First-principles data

r²SCAN run on Ir3Np2Pb [P63/mmc] finished: theoretical density = 17.53 g/cm3, cohesive energy = 5.97 eV per atom, DOS at the Fermi level = 0.604 per eV per atom
r2SCAN+D4 run on BrCl2Si [C2/m] finished: calculated minimum direct band gap = 5.06 eV